We ran ωB97X-D3(BJ) on the RhCl3···HCOOH precursor complex on the gas-phase protolysis pathway to Rh(HCOO)Cl2 + HCl (singlet) and found that its length of the Rh–Cl bond that is cleaved in the reaction is 2.21 angstrom, its Mayer bond order (MBO) of the Rh–Cl bond cleaved during the reaction is 0.96, its length of the H–O bond that is cleaved in the reaction is 0.99 angstrom, its Mayer bond order (MBO) of the H–O bond cleaved during the reaction is 0.87, its r(Rh–O) for the bond made in the reaction is 2.11 angstrom and its Rh-O Mayer bond order (bond formed by the reaction) is 0.32.
We ran ωB97X-D3(BJ) on the transition state for the gas-phase ligand-exchange reaction RhCl3 + BH3 → RhHCl2 + BH2Cl (triplet path) and found that its length of the breaking Rh–Cl bond is 2.22 angstrom, its Rh-Cl Mayer bond order (breaking bond) is 0.83, its length of the breaking B–H bond is 1.32 angstrom, its B-H Mayer bond order (breaking bond) is 0.56, its forming Rh–H bond length is 1.82 angstrom and its MBO(Rh···H) for the bond being formed is 0.41.
When gaseous RhCl2Br (name: bromodichlororhodium) is calculated with ωB97X-D3(BJ) (remark: a ground state's spin is unsure), the distance from central Rh to ligand Cl is 2.157 angstrom, the R_Rh–Br is 2.289 angstrom, the angle subtended at Rh by Br and Cl is 102 ° and the θ_Cl-Rh-Cl is 106 °.
We ran ωB97X-D3(BJ) on the transition state of the gas-phase ligand exchange RhCl3 + Si2H6 → RhHCl2 + SiH3SiH2Cl (triplet path) and found that its length of the breaking Rh–Cl bond is 2.35 angstrom, its Rh-Cl Mayer bond order (breaking bond) is 0.71, its length of the breaking Si–H bond is 2.12 angstrom, its Si-H Mayer bond order (breaking bond) is 0.13, its forming Rh–H bond length is 1.50 angstrom and its MBO(Rh···H) for the bond being formed is 0.80.